Simulation summary

NbMoCr2C2 [P4mm], neutral H interstitial defect (H_i), calculated in a cell of 24 atoms; r2SCAN+rVV10; mean density of states in a window of roughly ±0.4 eV centred on EF: 0.612 states/eV per atom
CaZr2Pd9 [P4/mmm], Ta replacing Zr (Ta_Zr), on 1 of 4 sublattice sites; r²SCAN; unit-cell parameter a: 4.009 angstrom; lattice constant c: 12.08 angstrom; average nearest-neighbor distance at the 12-coordinate dopant site: 2.782 angstrom; ΔV_atom/V_atom: -0.951 %
KRbU2O6 [Fm-3m]; r²SCAN; speed of sound (longitudinal, polycrystalline): 5.825 km s⁻¹; transverse wave speed cT in a polycrystalline solid: 3.209 km s⁻¹; Debye temperature from elastic constants: 421.9 K
Co8Fe3Ru3Ni2 [Fmm2]; HSE06; calculated energy band gap: 0.00 eV
Sc3PdCu8 [P3m1], neutral Sc-site vacancy (V_Sc) (next to 12 Cu, 3 Pd and 1 Sc), calculated in a cell of 36 atoms; r²SCAN; avg. 1NN radial relaxation around the defect (+ outward, − inward): -0.010 angstrom; maximum atomic displacement in the host lattice: 0.180 angstrom
Zr4SnC2Se [P-6m2]; rSCAN (remark: doubtful); mean density of states in a window of roughly ±0.4 eV centred on EF: 0.281 states/eV per atom
SrCa5V4O14 [Amm2]; PBEsol; calculated energy band gap: 0.00 eV
Sr3RhN3 [P6_3/m], Ga replacing Rh (Ga_Rh), on 1 of 4 sublattice sites; HSE06; substitutional energy: -0.95 eV
La2Sc2In2O [I4/mmm]; r2SCAN-L (remark: doubtful: the average over energy may be far from the value at the Fermi level itself, and can even change the other way); mean density of states in a window of roughly ±0.4 eV centred on EF: 0.627 states/eV per atom
ScNbP [Pnma], (010) face, 10.6-Å-thick slab; PBEsol; mean density of states in a window of roughly ±0.2 eV centred on EF: 0.735 states/eV per atom
TiHf2NbO8 [Pmm2], neutral O-site vacancy (V_O) (site 6 of 8), calculated in a cell of 24 atoms; PBEsol; mean density of states in a window of roughly ±0.4 eV centred on EF: 0.236 states/eV per atom
Ra2AuO3 [Immm]; r2SCAN+SOC; mean density of states in a window of roughly ±0.2 eV centred on EF: 0.072 states/eV per atom
Co3Al2Si [P4/mmm], (110) face, 7.9-Å-thick slab; HISS; total magnetic moment per atom: 0.52 μ_B/atom
NaO3 [Imm2]; HISS; mean density of states in a window of roughly ±0.2 eV centred on EF: 0.224 states/eV per atom; Fermi velocity averaged over the Fermi surface: 3.340 10⁵ m/s
Ag5Cu3 [I4mm], (100) face, 5.9-Å-thick slab; HSE06 (remark: doubtful); mean density of states in a window of roughly ±0.2 eV centred on EF: 0.298 states/eV per atom
InAlSe2 [C2/c], (001) face, 22.1-Å-thick slab; LDA; E_vac − E_VBM: 5.03 eV
Rb2MgZnF6 [P4/mmm], neutral Rb-site vacancy (V_Rb), calculated in a cell of 30 atoms; r²SCAN; M_tot per cell: 1 μ_B; maximum local spin moment: 0.121 μ_B
VCr2Mn [I4/mmm]; PBEsol+DMFT; largest persistent d-electron local moment in the paramagnet: 0.197 μ_B; largest instantaneous d-shell moment m_inst: 1.977 μ_B
RhCoAl2 [Fm-3m]; SevenNet-l3i5 (machine-learned potential); K0: 206 GPa
Ti2WAl [P4/mmm], (110) face, 9.1-Å-thick slab; r2SCAN+rVV10; surface energy: 2.64 J m-2
Sr4Bi2Sb [I-42d], Ga replacing Sb (Ga_Sb), on 1 of 4 sublattice sites; PET-OMAD-S (machine-learned potential); substitutional energy: 1.50 eV
Y2CoIn8 [Cmmm], Hf replacing Y (Hf_Y), on 1 of 6 sublattice sites; mTASK; mean density of states in a window of roughly ±0.4 eV centred on EF: 0.356 states/eV per atom
Ti2Sn2SSe7 [P1]; HSE06+D3(BJ); mean density of states in a window of roughly ±0.4 eV centred on EF: 0.213 states/eV per atom
PdNi2 [P-3m1]; PBEsol; mean atomic volume: 12.0 Å3/atom